DFT results

[DFT (PBEsol)] Pt5PdCo6 in Immm, +2.4% biaxial strain in the (001) plane: electronic density of states near the Fermi level (within about 0.4 eV) = 1.177 states/eV per atom, spin polarization P close to the Fermi level = -59.61 %, largest atomic spin magnetic moment = 1.909 Bohr magnetons, mean biaxial stress (tension positive) = 6.627 GPa
[AM05] hexagonal SrAg3Al2 in #191, uniaxial [0001] strain of -1.5%: theoretical bandgap energy = 0.00 eV
[r2SCAN meta-GGA] In2CaGe in Fm-3m (remark: doubtful: the cell is unstable against strain in DFT): elastic stiffness constant C11 = 26.57 GPa, elastic stiffness constant C12 = 50.49 GPa, elastic stiffness constant C44 = 6.11 GPa
[DFT (PBEsol)] monoclinic MnIn2S2Se2 in #5, parallel spins: mean atomic volume = 25.5 Å^3/atom
[MACE-MPA-0 (machine-learned potential)] Ta3NbW2Ag2 in Pmm2, at 6 GPa: mean atomic volume = 17.0 Å^3/atom
[DFT (PBEsol)] Nb2WMo4 in Fmm2, +3.6% uniaxial strain along [010]: mean atomic volume = 16.1 Å^3/atom
[evGW0@PBEsol] rhombohedral TlCu2InCl6 in #148, uniaxial [11-20] strain of -0.75%: theoretical min. direct gap = 3.295 eV
[DFT (PBEsol)] tetragonal CrFe5Al4 in #123, uniaxial [001] strain of +0.75%: strain averaged over the two transverse directions = -0.240 %
[DFT (PBEsol)] orthorhombic MnPbSb2O8 in #65: electronic density of states near the Fermi level (within about 0.4 eV) = 0.178 states/eV per atom, spin polarization P close to the Fermi level = 16.01 %, VRH shear modulus G = 61.02 GPa, E_VRH = 159.2 GPa, largest atomic spin magnetic moment = 3.075 Bohr magnetons, νH = 0.304
[r2SCAN meta-GGA] rhombohedral Sn3SbO4F3 in #146 (remark: doubtful): electron band mass = 1.98 m₀
[HSE06 hybrid DFT] monoclinic Sr2TiIrO6 in #12: theoretical bandgap energy = 0.00 eV
[r2SCAN meta-GGA] monoclinic La3Cu2Sn4 in #12: Debye temperature ΘD from the average sound velocity = 265.0 K